Computed values

When the step SiF2N(CH3)2* → N(CH3)2* + SiF2* on the (131) surface of C54-TiSi2 (a < b < c) with Si/Ti termination is calculated with optB88-vdW//rev-vdW-DF2 (remark: not checked against measurements), the reaction energy with each species adsorbed separately is 0.26 eV.
We ran r²SCAN+rVV10//rev-vdW-DF2 on HF* → F* + H* on F-precovered Ru(0001) (11.8 F atoms/nm²) (1.02 nm² surface supercell) (remark: not checked against measurements; an adsorbed state may be short-lived) and found that its reaction energy with each species adsorbed separately is 1.38 eV.
When the reaction Ni(Cp)* + H* → Ni* + CpH* on Al-terminated Ni2Al3(10-11) is calculated with RPBE//rev-vdW-DF2 (remark: this method puts whole depositions too far uphill), the reaction energy with each species adsorbed separately is 0.97 eV.
We ran HSE06-D3(BJ)//r²SCAN+rVV10 with a ωB97M-V cluster correction on the etch step (*Si)2SiH2 → the surface without it + SiH2(g) (SiH2 leaving; once the site has reacted with 1 H2) on hydrogen-passivated Si0.5Ge0.5(100)-2×1 surface with a single H bonded to every dimer atom (attack on the 2.35 Å bond of Si, initial distances to H, H, Si and Si of 1.49, 1.49, 2.35 and 2.35 Å respectively, 1.22 nm² slab cell) (remark: r2SCAN+rVV10 missed its lab check on desorption; one random arrangement of the alloy) and found that its reaction energy ΔE with the products at infinite separation is 4.85 eV.